When GaAsS4 (I-4, tetragonal) (3 GPa) is calculated with PBEsol, the computed band gap is 1.1 eV.
When CsLiGeF6 (P312) is calculated with r²SCAN, the static permittivity is 5.